Simulation summary

1. AcBiOSe2 (space group P4/nmm): r²SCAN+rVV10 shifted to the HSE06 gap refractive index at 589 nm (across c) 4.32, refractive index at 589 nm (along c) 3.28
2. monoclinic erbium sulfide ErS2 (space group No. 14): r²SCAN shifted to the HSE06 gap refractive index at 589 nm (along a) 2.80, refractive index at 589 nm (along b) 3.24, refractive index at 589 nm (along c) 3.64
3. triclinic LaH6P3O6 (space group No. 2): r²SCAN shifted to the HSE06 gap refractive index at 589 nm (at 42° from b) 1.64, refractive index at 589 nm (at 45° from c) 1.66, refractive index at 589 nm (at 46° from a) 1.66
4. trigonal PdLaSbO6 (space group No. 163): r²SCAN shifted to the HSE06 gap refractive index at 589 nm (across c) 2.29, refractive index at 589 nm (along c) 2.15
5. monoclinic rubidium thallium lead bromide Rb2Tl2PbBr6 (space group No. 12): r²SCAN shifted to the HSE06 gap + SOC refractive index at 589 nm (at 33° from c) 2.04, refractive index at 589 nm (at 53° from a) 2.13, refractive index at 589 nm (along b) 2.13
6. CaGe7N10 (space group Pc): r²SCAN shifted to the HSE06 gap refractive index at 589 nm (at 33° from c) 2.09, refractive index at 589 nm (along b) 2.11, refractive index at 589 nm (at 18° from a) 2.12
7. triclinic C14H14MoO6 (space group No. 2): r²SCAN+rVV10 shifted to the HSE06 gap refractive index at 589 nm (at 30° from b) 1.79, refractive index at 589 nm (at 20° from c) 1.91, refractive index at 589 nm (at 41° from a) 1.93
8. hexagonal Rb3Ta3O12B2 (space group No. 189): r²SCAN shifted to the HSE06 gap refractive index at 589 nm (across c) 1.97, refractive index at 589 nm (along c) 2.00
9. Rb2CaCuF6 (space group P4/mmm): r²SCAN shifted to the HSE06 gap refractive index at 589 nm (across c) 1.46, refractive index at 589 nm (along c) 1.44
10. FePdF6 (space group R-3): r²SCAN+U shifted to the HSE06 gap refractive index at 589 nm (across c) 1.91, refractive index at 589 nm (along c) 1.95
11. hexagonal yttrium silver gold selenide Y2AgAuSe4 (space group No. 187): r²SCAN+rVV10 shifted to the HSE06 gap refractive index at 589 nm (across c) 2.46, refractive index at 589 nm (along c) 2.79
12. orthorhombic cesium iron oxide Cs2FeO4 (space group No. 62): r²SCAN+U shifted to the HSE06 gap refractive index at 589 nm (along a) 1.95, refractive index at 589 nm (along b) 1.95, refractive index at 589 nm (along c) 1.94
13. orthorhombic Li6NI2F (space group No. 59): r²SCAN shifted to the HSE06 gap refractive index at 589 nm (along a) 2.06, refractive index at 589 nm (along b) 2.03, refractive index at 589 nm (along c) 2.08
14. SrZrO2S (space group P4mm): r²SCAN shifted to the HSE06 gap refractive index at 589 nm (across c) 2.08, refractive index at 589 nm (along c) 2.25
15. C16H12I2N4 (space group P21/c): r²SCAN+rVV10 shifted to the HSE06 gap refractive index at 589 nm (at 49° from a) 1.85, refractive index at 589 nm (along b) 1.90, refractive index at 589 nm (at 36° from c) 2.61
16. orthorhombic InAgTeS4 (space group No. 74): r²SCAN shifted to the HSE06 gap refractive index at 589 nm (along a) 3.67, refractive index at 589 nm (along b) 4.25, refractive index at 589 nm (along c) 3.89
17. triclinic N2H6B2F8 (space group No. 2): r²SCAN+rVV10 shifted to the HSE06 gap refractive index at 589 nm (at 9° from c) 1.39, refractive index at 589 nm (at 9° from a) 1.39, refractive index at 589 nm (nearly perpendicular to the ac plane) 1.41
18. rhombohedral bismuth manganese telluride Bi2MnTe4 (space group No. 166): r²SCAN+rVV10 shifted to the HSE06 gap refractive index at 589 nm (across c) 6.12, refractive index at 589 nm (along c) 6.82
19. monoclinic lithium gold chloride LiAuCl4 (space group No. 15): r²SCAN+rVV10 shifted to the HSE06 gap refractive index at 589 nm (along b) 1.96, refractive index at 589 nm (perpendicular to the bc plane) 2.25, refractive index at 589 nm (along c) 2.37
20. BaZnP2O7 (space group P-1): r²SCAN shifted to the HSE06 gap refractive index at 589 nm (at 16° from b) 1.67, refractive index at 589 nm (at 37° from c) 1.68, refractive index at 589 nm (at 47° from a) 1.69
21. monoclinic rubidium plutonium fluoride Rb3PuF6 (space group No. 14): r²SCAN shifted to the HSE06 gap refractive index at 589 nm (at 12° from c) 1.44, refractive index at 589 nm (along b) 1.45, refractive index at 589 nm (at 23° from a) 1.45
22. rhombohedral potassium sodium iridium bromide KNa2IrBr6 (space group No. 146): r²SCAN+rVV10 shifted to the HSE06 gap refractive index at 589 nm (across c) 1.92, refractive index at 589 nm (along c) 1.94
23. hexagonal yttrium iron oxide YFeO3 (space group No. 194): r²SCAN+U shifted to the HSE06 gap refractive index at 589 nm (across c) 2.15, refractive index at 589 nm (along c) 2.12
24. monoclinic ZnAg2SiO4 (space group No. 7): r²SCAN shifted to the HSE06 gap refractive index at 589 nm (along b) 1.99, refractive index at 589 nm (nearly perpendicular to the ab plane) 1.99, refractive index at 589 nm (at 7° from a) 2.00
25. PbAuF4 (space group P-1): r²SCAN+rVV10 shifted to the HSE06 gap refractive index at 589 nm (at 44° from a) 1.83, refractive index at 589 nm (at 20° from b) 2.05, refractive index at 589 nm (at 36° from c) 2.74
26. Pb(AsF6)F (space group P-1): r²SCAN+rVV10 shifted to the HSE06 gap refractive index at 589 nm (at 24° from b) 1.63, refractive index at 589 nm (at 56° from c) 1.65, refractive index at 589 nm (at 27° from a) 1.65
27. triclinic Mn3O4F2 (space group No. 1): r²SCAN+U shifted to the HSE06 gap refractive index at 589 nm (at 37° from c) 2.62, refractive index at 589 nm (at 22° from a) 2.64, refractive index at 589 nm (at 48° from b) 2.85
28. Cs3NaTc2O8 (space group C2/m): r²SCAN shifted to the HSE06 gap refractive index at 589 nm (nearly perpendicular to the bc plane) 1.50, refractive index at 589 nm (along b) 1.65, refractive index at 589 nm (at 4° from c) 1.94
29. orthorhombic francium nickel sulfide Fr2Ni3S4 (space group No. 69): r²SCAN+rVV10 shifted to the HSE06 gap refractive index at 589 nm (along a) 2.66, refractive index at 589 nm (along b) 2.65, refractive index at 589 nm (along c) 2.44
30. hexagonal cerium beryllium chromium sulfide Ce3BeCrS7 (space group No. 173): r²SCAN shifted to the HSE06 gap refractive index at 589 nm (across c) 2.89, refractive index at 589 nm (along c) 3.20
31. monoclinic sodium manganese bromide Na2Mn2Br7 (space group No. 12): r²SCAN+U+rVV10 shifted to the HSE06 gap refractive index at 589 nm (at 22° from a) 1.08, refractive index at 589 nm (along b) 1.60, refractive index at 589 nm (at 27° from c) 1.60
32. α-LaS2: r²SCAN shifted to the HSE06 gap refractive index at 589 nm (at 3° from a) 2.76, refractive index at 589 nm (along b) 2.96, refractive index at 589 nm (nearly perpendicular to the ab plane) 3.21